Simulation summary

When the (100) facet of HfZn (Pm-3m) (sites: 1) is calculated with RPA, on RPBE's structures, the H adsorption energy (RPA) is -0.97 eV.
We ran RPA, on RPBE's structures on the (10-14) facet of Ti2CN (R-3m) (sites: 1) and found that its H adsorption energy (RPA) is 0.20 eV.
We ran RPA, on RPBE's structures on the (110) facet of ScRhSb (F-43m) (sites: 1) and found that its H adsorption energy (RPA) is -0.49 eV.
When the (100) facet of CuRuO4 (Cmmm) (sites: 1) is calculated with RPA, on RPBE's structures, the H adsorption energy (RPA) is -2.01 eV.
We ran RPA, on RPBE's structures on the (111) facet of Sr2Pd6As (Fm-3m) (sites: 2) and found that its H adsorption energy (RPA) is -1.20 eV, its ΔE_ads of CO at the RPA level is -1.84 eV and its adsorption energy difference (H minus CO) in the random phase approximation is 0.64 eV.
We ran RPA, on RPBE's structures on the (0001) facet of CePdAl (P-62m) and found that its H adsorption energy (RPA) is -0.87 eV.
When the (0001) surface of LaAg2Al3 (P6/mmm) (sites: 1) is calculated with RPA, on RPBE's structures, the H adsorption energy (RPA) is -0.26 eV.
When the (100) facet of Ca3Ni2In3 (C2/m) (sites: 1) is calculated with RPA, on RPBE's structures, the H adsorption energy (RPA) is -0.25 eV, the ΔE_ads of CO at the RPA level is -0.23 eV and the adsorption energy difference (H minus CO) in the random phase approximation is -0.02 eV.
When the (001) facet of TaW3B4 (Pmm2) (sites: 1) is calculated with RPA, on RPBE's structures, the H adsorption energy (RPA) is -0.47 eV.
We ran RPA, on RPBE's structures on the (01-12) facet of Li2Ag2Ge (R-3m) (sites: 1) and found that its H adsorption energy (RPA) is -0.04 eV, its ΔE_ads of CH3 at the RPA level is 0.76 eV and its adsorption energy difference (H minus CH3) in the random phase approximation is -0.79 eV.
When the (0001) facet of Pt2Cu (P-3m1) (sites: 1) is calculated with RPA, on RPBE's structures, the H adsorption energy (RPA) is -0.35 eV, the ΔE_ads of OOH at the RPA level is 4.29 eV and the adsorption energy difference (H minus OOH) in the random phase approximation is -4.64 eV.
When the (001) surface of Ti2Pd9Sb (P4/mmm) (sites: 2) is calculated with RPA, on RPBE's structures, the H adsorption energy (RPA) is -0.48 eV.